Computed values

## CaAc3Mn4O12 (Amm2)
r²SCAN+U results
net magnetic moment μ: 0.75 μB per atom